Simulation summary

compound & system & method & remark & segregation energy from substitutional solution in the CuAl$_2$ bulk (negative when the solute is bound) [eV] \\
\hline
Ni substituting for Al at the (101)[010] symmetric tilt grain boundary in θ-CuAl2 & substituting for Al 3.5 Å from the boundary plane, one solute atom per 0.92 nm² & DFT-r2SCAN & not checked against measurements; a lower structure of the clean boundary exists & -0.12 \\